First-principles data

When the lithium (110) (Im$\bar{3}$m)/cobalt (111) (Fm$\bar{3}$m) interface, fit 4 is calculated with r2SCAN+rVV10, the interfacial work of separation is 2.28 J/m2, the closest atomic contact across the interface is 2.38 Å and the V$_{CPD}$ is -1.88 eV.
When the HgIn (11$\bar{2}$0) (R$\bar{3}$m)/platinum digermanide (101) (Pnnm) interface is calculated with r2SCAN+rVV10, the interfacial work of separation is 1.49 J/m2, the closest atomic contact across the interface is 2.68 Å and the V$_{CPD}$ is -0.696 eV.
When the boron oxide (10$\bar{1}$1) (P3$_{1}$21)/barium stannate (110) (Pm$\bar{3}$m) interface, fit 2 is calculated with r2SCAN+rVV10, the interfacial work of separation is 1.06 J/m2, the closest atomic contact across the interface is 1.43 Å and the interface dipole (ID) is 1.12 eV.
When the InGaN$_{2}$ (100) (Pmc2$_{1}$) [wurtzite (11-20)]/aluminum arsenide (100) (F$\bar{4}$3m) interface is calculated with r2SCAN+rVV10, the interfacial work of separation is 2.11 J/m2, the closest atomic contact across the interface is 1.84 Å and the interface dipole (ID) is -0.459 eV.
We ran r2SCAN+rVV10 on the tantalum phosphide (101) (I4$_{1}$md)/copper (111) (Fm$\bar{3}$m) interface, fit 4 and found that its interfacial work of separation is 3.06 J/m2, its closest atomic contact across the interface is 2.17 Å and its V$_{CPD}$ is -0.278 eV.
When Pm-3m YbHg(100) on Im-3m W(100) is calculated with r2SCAN+rVV10, the interfacial work of separation is 2.88 J/m2, the closest atomic contact across the interface is 2.90 Å and the V$_{CPD}$ is -1.04 eV.
When the iron diphosphide (010) (Pnnm)/magnesium heptaboride (011) (Imma) interface is calculated with r2SCAN+rVV10, the interfacial work of separation is 2.34 J/m2, the closest atomic contact across the interface is 1.90 Å and the interface dipole (ID) is 0.158 eV.
We ran r2SCAN+rVV10 on the silver zinc tin sulfide (001) (I$\bar{4}$2m)/barium titanate (100) (P4mm) interface and found that its interfacial work of separation is 0.824 J/m2, its closest atomic contact across the interface is 2.51 Å and its interface dipole (ID) is -0.201 eV.